DFT results

4H-silicon carbide, (C(Si)–C(Si)) defect complex, 4H polytype, charge +2, on the Si site with 4 C at 1.88 to 1.89 Å, atom: C with 4 C at 1.49 to 1.85 Å, part of the defect by r²SCAN ΔSCF (remark: such values missed their lab check) => core-level C 1s binding-energy shift (relative to the mean over C's sites in the perfect crystal) 4.38 eV, initial-state part of the C 1s shift (relative to the mean over C's sites in the perfect crystal) 4.51 eV, final-state (screening) part of the C 1s shift (relative to the mean over C's sites in the perfect crystal) -0.13 eV
amorphous Al2O3 with 7.2 OH per nm², C atom (in C2H5Zn; bonded to 2 H, C and Zn) of the adsorbed product of the step O-H* + ZnEt2 → O-ZnEt* + C2H6, coverage 0.90 per nm² by r²SCAN ΔSCF on r²SCAN+rVV10 geometries (remark: not checked against measurements; one small patch, and a learned potential made the glass; the surface is metastable, as it has a lower form; the product may have lower forms) => core-level C 1s binding-energy shift (relative to C bonded to 2 H, C and Zn in gaseous ZnEt2) -0.06 eV, initial-state part of the C 1s shift (relative to C bonded to 2 H, C and Zn in gaseous ZnEt2) 0.74 eV, final-state (screening) part of the C 1s shift (relative to C bonded to 2 H, C and Zn in gaseous ZnEt2) -0.80 eV
(101) face of alpha-cristobalite SiO2 carrying 4.9 hydroxyls per square nanometre as single silanols, C atom (in a molecule with no bond to the surface; bonded to 3 H and N; one of 4 alike) of intact adsorbed tetramethylethylenediamine, coverage 0.61 per nm² by r²SCAN ΔSCF on r²SCAN+rVV10 geometries (remark: not checked against measurements) => core-level C 1s binding-energy shift (relative to C bonded to 3 H and N in gaseous tmeda) 0.63 eV, initial-state part of the C 1s shift (relative to C bonded to 3 H and N in gaseous tmeda) 1.28 eV, final-state (screening) part of the C 1s shift (relative to C bonded to 3 H and N in gaseous tmeda) -0.65 eV
clean Cu(111), C atom (bonded to N and 3 C) of intact adsorbed tBuNH2, coverage 1.14 per nm² by RPBE ΔSCF on r²SCAN+rVV10 geometries (remark: not checked against measurements; the hole is probably overscreened in this small cell) => core-level C 1s binding-energy shift (relative to C bonded to N and 3 C in gaseous tBuNH2, after adding the adsorbate-free surface's work function) -0.27 eV
SiO2 on (1-100) 4H-SiC, C atom (bonded to 1 C at 1.56 Å and 3 Si at 1.90 to 1.95 Å; bonded to the added C; 1.1 Å into the 4H-SiC from the interface) at interstitial C (charge -1; spin moment 1 μB; 0.9 Å into the 4H-SiC from the interface) in a stack by HSE06 ΔSCF (remark: atoms' shifts narrowly missed their lab check; one small model of the interface; the mean of any spin-split line; includes a wider rearrangement of the stack; atoms move off their sites) => core-level C 1s binding-energy shift (relative to the same atom without the defect) 0.19 eV
hydroxylated anatase TiO2(001), with 4.7 terminal OH per nm², C atom (in C11H18OTi; bonded to 3 H and C; one of 5 alike) of the adsorbed product of the step O-H* + O-Ti(C5Me5)(OMe)2* → (O)2Ti(C5Me5)(OMe)* + MeOH (earlier: Ti(C5Me5)(OMe)3 binds at O-H and loses OMe as MeOH), coverage 0.78 per nm² by r²SCAN ΔSCF on r²SCAN+rVV10 geometries (remark: not checked against measurements; the real surface's full reconstruction is left out; the product may have lower forms) => core-level C 1s binding-energy shift (relative to C bonded to 3 H and C in gaseous Ti(C5Me5)(OMe)3) -0.01 eV, initial-state part of the C 1s shift (relative to C bonded to 3 H and C in gaseous Ti(C5Me5)(OMe)3) 0.89 eV, final-state (screening) part of the C 1s shift (relative to C bonded to 3 H and C in gaseous Ti(C5Me5)(OMe)3) -0.90 eV
clean TiN(100), C atom (bonded to 3 H and F) of intact adsorbed CH3F, coverage 0.86 per nm² by RPBE ΔSCF on r²SCAN+rVV10 geometries (remark: not checked against measurements; the hole is probably overscreened in this small cell) => core-level C 1s binding-energy shift (relative to C bonded to 3 H and F in gaseous CH3F, after adding the adsorbate-free surface's work function) -2.92 eV
hydroxylated m-ZrO2(001) slab with 7.5 bridge-bonded OH per nm² of surface, C atom (in C6H18N3Zr; bonded to 3 H and N; one of 6 alike) of the adsorbed product of the step O-H* + Zr(NMe2)4 → O-Zr(NMe2)3* + HNMe2, coverage 0.93 per nm² by r²SCAN ΔSCF on r²SCAN+rVV10 geometries (remark: not checked against measurements; the product may have lower forms) => core-level C 1s binding-energy shift (relative to C bonded to 3 H and N in gaseous Zr(NMe2)4, a mean over 8 such atoms) -0.46 eV, initial-state part of the C 1s shift (relative to C bonded to 3 H and N in gaseous Zr(NMe2)4, a mean over 8 such atoms) 0.54 eV, final-state (screening) part of the C 1s shift (relative to C bonded to 3 H and N in gaseous Zr(NMe2)4, a mean over 8 such atoms) -1.00 eV
bare β-Si3N4(0001), C atom (bonded to 2 C and Co) of intact adsorbed dicobalt hexacarbonyl tert-butylacetylene, coverage 0.67 per nm² by HSE06 ΔSCF on r²SCAN+rVV10 geometries (remark: not checked against measurements; the surface is metastable, as it has a lower form; partly dissociated, with a bond stretched by over 18%; at best metastable, as a reacted form is lower; a bond of the surface opens) => core-level C 1s binding-energy shift (relative to C bonded to 2 C and 2 Co in gaseous CCTBA) -1.79 eV
clean monoclinic HfO2(-111) surface, C atom (bonded to 3 H and Pt, and to Hf of the surface) of intact adsorbed Pt(MeCp)Me3, coverage 0.76 per nm² by r²SCAN ΔSCF on r²SCAN+rVV10 geometries (remark: not checked against measurements) => core-level C 1s binding-energy shift (relative to C bonded to 3 H and Pt in gaseous Pt(MeCp)Me3) 0.13 eV, initial-state part of the C 1s shift (relative to C bonded to 3 H and Pt in gaseous Pt(MeCp)Me3) 1.34 eV, final-state (screening) part of the C 1s shift (relative to C bonded to 3 H and Pt in gaseous Pt(MeCp)Me3) -1.21 eV
sinoite (disilicon dinitride oxide), (C(N)–C(N)) defect complex, charge +2, atom: C with 1 C at 1.42 Å and 2 Si at 1.75 to 1.86 Å, part of the defect by r²SCAN ΔSCF (remark: such values missed their lab check; less sure, as charge may have moved towards the hole) => core-level C 1s binding-energy shift (relative to C on N's site at charge -1) 5.35 eV, final-state (screening) part of the C 1s shift (relative to C on N's site at charge -1) -0.75 eV
bare non-crystalline InGaZnO4, C atom (bonded to O and Co; C-O 1.16 Å, C-Co 1.72 Å) of intact adsorbed dicobalt hexacarbonyl tert-butylacetylene, coverage 0.86 per nm² by PBEsol ΔSCF on r²SCAN+rVV10 geometries (remark: not checked against measurements; one small patch, and a learned potential made the glass; less sure, as electrons probably drifted into a level that the hole pulls down) => core-level C 1s binding-energy shift (relative to C bonded to O and Co in gaseous CCTBA, a mean over 6 such atoms) -0.05 eV
bare Co(0001), C atom (bonded to 3 H and C; one of 2 alike) of intact adsorbed acetylacetone (enol), coverage 1.19 per nm² by PBEsol ΔSCF on r²SCAN+rVV10 geometries (remark: not checked against measurements) => core-level C 1s binding-energy shift (relative to C bonded to 3 H and C in gaseous Hacac, a mean over 2 such atoms, after adding the adsorbate-free surface's work function) -1.43 eV
clean Ge(100)-p(2×2) with buckled dimers, C atom (in C4H10Ga; bonded to 3 H and C; one of 2 alike) of reacted GaEt3 (split into C4H10Ga (on Ge) and C2H5 (on Ge)), coverage 0.78 per nm² by r²SCAN ΔSCF on r²SCAN+rVV10 geometries (remark: not checked against measurements; other products may be lower) => core-level C 1s binding-energy shift (relative to C bonded to 3 H and C in gaseous GaEt3) -1.01 eV, initial-state part of the C 1s shift (relative to C bonded to 3 H and C in gaseous GaEt3) 0.64 eV, final-state (screening) part of the C 1s shift (relative to C bonded to 3 H and C in gaseous GaEt3) -1.65 eV
bixbyite (Ia-3) In2O3 with a hydroxylated (111) face carrying bridging OH at an areal density of 3.4 nm⁻², C atom (in C12H33HfN4; bonded to 3 H and C; one of 4 alike) of reacted Hf(NEtMe)4 (turned into C12H33HfN4 (with H from the slab, on O)), coverage 0.56 per nm² by HSE06 ΔSCF on r²SCAN+rVV10 geometries (remark: not checked against measurements; other products may be lower) => core-level C 1s binding-energy shift (relative to C bonded to 3 H and C in gaseous Hf(NEtMe)4) -0.67 eV
clean W(110), C atom (bonded to 3 H and C; C-C 1.52 Å) of intact adsorbed AlEt3, coverage 0.88 per nm² by RPBE ΔSCF on r²SCAN+rVV10 geometries (remark: not checked against measurements; at best metastable, as a reacted form is lower) => core-level C 1s binding-energy shift (relative to C bonded to 3 H and C in gaseous AlEt3, after adding the adsorbate-free surface's work function) -0.99 eV
clean GaAs(110), C atom (bonded to 2 F and C, and to Ga of the surface) of intact adsorbed hexafluorobutadiene, coverage 0.74 per nm² by PBEsol ΔSCF on r²SCAN+rVV10 geometries (remark: not checked against measurements) => core-level C 1s binding-energy shift (relative to C bonded to 2 F and C in gaseous C4F6) -2.92 eV
clean C54 TiSi2(001) surface, C atom (in C3H8N; bonded to 3 H and C) of reacted Ti(NEtMe)4 (split into C9H24N3Ti (on Si and Ti) and C3H8N (on Ti)), coverage 0.64 per nm² by PBEsol ΔSCF on r²SCAN+rVV10 geometries (remark: not checked against measurements; the thin slab distorts; the surface is metastable, as it has a lower form; other products may be lower) => core-level C 1s binding-energy shift (relative to C bonded to 3 H and C in gaseous Ti(NEtMe)4, after adding the adsorbate-free surface's work function) -1.28 eV
clean c-TaN(100) with a distorted structure, C atom (bonded to 3 H and C; one of 2 alike) of intact adsorbed acetone, coverage 0.65 per nm² by PBEsol ΔSCF on r²SCAN+rVV10 geometries (remark: not checked against measurements; the thin slab distorts; the surface is metastable, as it has a lower form; the slab is probably too thin, so it may be 0.4 eV off) => core-level C 1s binding-energy shift (relative to C bonded to 3 H and C in gaseous acetone, after adding the adsorbate-free surface's work function) -3.00 eV
clean Cu2O(111), C atom (in C11H19O2; bonded to O and 2 C; one of 2 alike) of reacted 2,2,6,6-tetramethyl-3,5-heptanedione (enol) (split into C11H19O2 (on Cu) and H (on O)), coverage 0.81 per nm² by PBEsol ΔSCF on r²SCAN+rVV10 geometries (remark: not checked against measurements; another termination may be more stable; the surface is metastable, as it has a lower form; includes a rearrangement of the slab; other products may be lower; less sure, as electrons probably drifted into a level that the hole pulls down) => core-level C 1s binding-energy shift (relative to C bonded to O and 2 C in gaseous Hthd, a mean over 2 such atoms) -0.69 eV
clean Mo(110), C atom (bonded to H and 2 C, and to Mo of the surface; C-C 1.46 to 1.47 Å, C-surface Mo 2.45 Å) of intact adsorbed (benzene)(1,3-cyclohexadiene)ruthenium, coverage 0.89 per nm² by RPBE ΔSCF on r²SCAN+rVV10 geometries (remark: not checked against measurements; partly dissociated, with a bond stretched by over 18%) => core-level C 1s binding-energy shift (relative to C bonded to H, 2 C and Ru in gaseous Ru(C6H6)(chd), a mean over 6 such atoms, after adding the adsorbate-free surface's work function) -1.35 eV
clean Ta(110), C atom (in CH2O; bonded to 2 H and O, and to 2 Ta of the surface) of the adsorbed product of the step OMe* → H2C=O* + H* (earlier: OMe is adsorbed alone), coverage 0.81 per nm² by PBEsol ΔSCF on r²SCAN+rVV10 geometries (remark: not checked against measurements; the product may have lower forms) => core-level C 1s binding-energy shift (relative to C bonded to 3 H and O in gaseous MeOH, after adding the adsorbate-free surface's work function) -2.24 eV
clean AlN(10-10), C atom (bonded to O and Mo; C-O 1.21 Å, C-Mo 1.95 Å; one of 2 alike) of intact adsorbed Mo(CO)6, coverage 1.08 per nm² by r²SCAN ΔSCF on r²SCAN+rVV10 geometries (remark: not checked against measurements; a bond of the surface opens) => core-level C 1s binding-energy shift (relative to C bonded to O and Mo in gaseous hexacarbonylmolybdenum) -2.72 eV, initial-state part of the C 1s shift (relative to C bonded to O and Mo in gaseous hexacarbonylmolybdenum) -0.55 eV, final-state (screening) part of the C 1s shift (relative to C bonded to O and Mo in gaseous hexacarbonylmolybdenum) -2.17 eV
am-Ta2O5 with a surface OH concentration of 4.7 per nm², C atom (in C4H14N2OZr; bonded to 3 H and N; one of 4 alike) of the adsorbed product of the step O-Zr(NMe2)3* + H2O → O-Zr(NMe2)2(OH)* + HNMe2 (earlier: Zr(NMe2)4 binds at O-H and loses NMe2 as HNMe2), coverage 0.79 per nm² by HSE06 ΔSCF on r²SCAN+rVV10 geometries (remark: not checked against measurements; one small patch, and a learned potential made the glass; the surface is metastable, as it has a lower form; one NMe2 had taken a further hydrogen beforehand, which the equation doesn't show; the product may have lower forms) => core-level C 1s binding-energy shift (relative to C bonded to 3 H and N in gaseous Zr(NMe2)4, a mean over 8 such atoms) -0.27 eV
bare Ru(0001), C atom (bonded to 3 H and Zn; one of 2 alike) of intact adsorbed ZnMe2, coverage 0.99 per nm² by PBEsol ΔSCF on r²SCAN+rVV10 geometries (remark: not checked against measurements; at best metastable, as a reacted form is lower) => core-level C 1s binding-energy shift (relative to C bonded to 3 H and Zn in gaseous ZnMe2, after adding the adsorbate-free surface's work function) -1.21 eV
fluorinated wurtzite ZnO(10-10) (F coverage 11.9 nm⁻²), C atom (in CH3; bonded to 3 H, and to Zn of the surface) of reacted InMe3 (split into C2H6In (on F and O) and CH3 (on Zn)), coverage 0.75 per nm² by PBEsol ΔSCF on r²SCAN+rVV10 geometries (remark: not checked against measurements; the surface is metastable, as it has a lower form; other products may be lower) => core-level C 1s binding-energy shift (relative to C bonded to 3 H and In in gaseous InMe3) 0.41 eV
bare Pt(111), C atom (in CH3; bonded to 3 H, and to Pt of the surface; one of 3 alike) of the adsorbed product of the step AlMe2* → AlMe* + Me* (earlier: AlMe3 monomer dissociates at its bond to Me), coverage 0.94 per nm² by PBEsol ΔSCF on r²SCAN+rVV10 geometries (remark: not checked against measurements; one Me had left the Al atom beforehand, which the equation doesn't show; the program warned about the relaxation's electronic state; the product may have lower forms) => core-level C 1s binding-energy shift (relative to C bonded to 3 H and Al in gaseous AlMe3, after adding the adsorbate-free surface's work function) -0.76 eV
bare InAs(110), C atom (in C2H5Zn; bonded to 3 H and C) of the adsorbed product of the step ZnEt2 → ZnEt* + Et*, coverage 0.64 per nm² by PBEsol ΔSCF on r²SCAN+rVV10 geometries (remark: not checked against measurements; the product may have lower forms) => core-level C 1s binding-energy shift (relative to C bonded to 3 H and C in gaseous ZnEt2) -0.84 eV
Si0.5Ge0.5(100) slab with one Si-bound OH and one Ge-bound H per dimer, alternating between the two sides of the row, C atom (in C5H2F6O2; bonded to O and 2 C, and to Ge of the surface) of reacted hexafluoroacetylacetone (enol) (inserted into a surface Ge-Si bond), coverage 0.82 per nm² by r²SCAN ΔSCF on r²SCAN+rVV10 geometries (remark: not checked against measurements; one random arrangement of the alloy; other products may be lower) => core-level C 1s binding-energy shift (relative to C bonded to O and 2 C in gaseous Hhfac, 1.23, 1.43 and 1.54 Å from its heavy neighbours) -3.31 eV, initial-state part of the C 1s shift (relative to C bonded to O and 2 C in gaseous Hhfac, 1.23, 1.43 and 1.54 Å from its heavy neighbours) -0.97 eV, final-state (screening) part of the C 1s shift (relative to C bonded to O and 2 C in gaseous Hhfac, 1.23, 1.43 and 1.54 Å from its heavy neighbours) -2.34 eV
clean GaN(10-10), C atom (in CHO2; bonded to H and 2 O) of reacted HCOOH (split into CHO2 (on Ga) and H (on N)), coverage 1.01 per nm² by r²SCAN ΔSCF on r²SCAN+rVV10 geometries (remark: not checked against measurements; other products may be lower; less sure, as electrons probably drifted into a level that the hole pulls down) => core-level C 1s binding-energy shift (relative to C bonded to H and 2 O in gaseous HCOOH) -2.19 eV, final-state (screening) part of the C 1s shift (relative to C bonded to H and 2 O in gaseous HCOOH) -2.94 eV